First-principles data

crystal	system	method	remark	result
a-Ga-Zn-O (Ga:Zn = 5:1) containing an H_i defect	q = +1, hydroxyl site: O coordinated by Ga (2.08 Å), Ga (2.10 Å), Ga (2.14 Å), next O 2.28 Å away from H	DFT-r2SCAN	a learned potential made the glass; this method's wavenumbers just missed their lab check	harmonic O-H stretching frequency 3665 cm⁻¹; length of the O–H bond 0.970 Å; H Bader charge 0.59 e
wurtzite aluminum nitride	C_Al defect	DD-RSH-CAM	this method missed its lab check	highest stable charge q 1 e; lowest charge state that is stable -1 e
a-InGaZnO (In:Ga:Zn = 2:1:1)	O atom (neighbours Ga at 1.84 Å (which has 4 O), In at 2.11 Å (4 O), In at 2.18 Å (5 O); 3.23 Å from the defect) at an O vacancy (charge +1; the missing O was bonded to 4 In; nearest metals In at 1.9 Å, In at 2.3 Å, In at 2.5 Å, In at 2.7 Å and In at 3.6 Å)	DFT-r2SCAN	a learned potential made the glass; this form is never the stable one in HSE06	s-orbital spin population in the atom's PAW sphere 0.005 electrons; p contribution to the atom's net spin in its projector augmented-wave (PAW) sphere 0.046 electrons
layered hexagonal (held flat) GaN with B on 16.7% of the cation sites	stress-free, one quasi-random Ga40B8N48 cell	DFT-r2SCAN	not checked against measurements	unit-cell parameter a 3.118 Å; c-axis length 5.261 Å